First-principles data

Calculations on orthorhombic Nb$_{2}$Cr$_{2}$MgS$_{8}$ (Imm2, #44) with time-dependent r²SCAN yield an energy loss at the strongest EEL peak by time-dependent density functional theory of 21.5 eV. With r²SCAN, we obtain for rhombohedral In$_{4}$Hf$_{2}$C$_{5}$ (R-3m, #166) a shear modulus μ of 76 GPa and a modulus of elasticity of 192 GPa.